First-principles data

A sheet of Sb2SeTe2 (+0.5% uniaxial strain along a shortest lattice vector) was studied in GGA-PBEsol, where its strain energy E_s equals 0.138 meV atom⁻¹ and its σ_2D (uniaxial, tensile positive) equals 0.307 N/m.

ordered Hf₀.₅Zr₀.₅SnS₂Se₂ [No. 156] was studied in HSE, where its calculated band-gap energy equals 1.20 eV.

Within GGA-PBEsol, yttrium nickel borocarbide (YNi₂B₂C) [No. 139] is found to have a unit cell dimension a of 3.507 Å, a cell length c of 10.30 Å, a theoretical density of 6.290 g/cm3 and a mean distance to the closest neighbouring atom of 1.847 Å. Experimentally, it has a = 3.53, c = 10.57 Å (body-centered tetragonal, single crystal, x-ray diffraction).

CdSiNSb [No. 156] (at p = 1 GPa) was studied in PET-OMAD-S+D3(BJ) (machine-learned potential), where its V/N equals 19.8 Å3/atom.

In₄NP₃ [No. 38] was studied in GFN1-xTB (tight binding), where its V/N equals 24.3 Å3/atom.

yttrium orthoaluminate (YAlO₃) [No. 155] was studied in GGA-PBE, where its CBM effective mass equals 0.48 m0.

MoAl₂ [No. 225] was studied in AM05 (remark: doubtful), where its V/N equals 18.2 Å3/atom.

Within rev-vdW-DF2, AuTlAsCl [No. 156] (at p = 4 GPa) is found to have a density of electronic states g(E) within roughly 0.2 eV on either side of the Fermi level of 0.697 states/eV per atom.

hcp aluminum [No. 194] (at p = 4.5 GPa) was studied in GGA-PBEsol, where its calculated band-gap energy equals 0.00 eV. In the lab, Al (Fm-3m) at ambient pressure shows a band gap of 0 eV (a metal, no gap).

lanthanum tantalate (LaTaO₄) [No. 166] was studied in GGA-PBE, where its lowest optical-branch frequency at the BZ center (negative for an imaginary mode) equals -159.0 1/cm.

Within TPSS, RuPt [R-3m] (-0.5% biaxial strain in the (0001) plane) is found to have a density of electronic states g(E) within roughly 0.2 eV on either side of the Fermi level of 1.423 states/eV per atom, an average Fermi velocity of 4.290 10⁵ m/s, a strain energy E_s of 1.511 meV atom⁻¹ and an average in-plane normal stress (+ tensile, − compressive) of -3.179 GPa.

TiCrN2 [Fd-3m] was studied in DFT-LDA, where its calculated band-gap energy equals 0.00 eV.

wurtzite copper(I) chloride was studied in HSEsol, where its calculated direct band gap equals 2.320 eV. Experimentally, CuCl (F-43m) has a band gap of 3.4 eV (0 K).

Sc₂BiAlO₆ [No. 146] was studied in MACE-MPA-0+D3(BJ) (machine-learned potential), where its Hill shear modulus equals 75.45 GPa, its E_VRH equals 194.2 GPa, its c11 equals 290.9 GPa, its c12 equals 141.9 GPa, its c13 equals 88.49 GPa and its c33 equals 195.8 GPa.

Within rev-vdW-DF2, ordered W₀.₂₅Mo₀.₇₅Se₀.₂₅Te₁.₇₅ [No. 6] ((001) plane strained biaxially by +0.8%) is found to have a V/N of 25.2 Å3/atom.

Cu₃PAs [No. 187] was studied in GGA-PBEsol, where its density of electronic states g(E) within roughly 0.2 eV on either side of the Fermi level equals 0.745 states/eV per atom.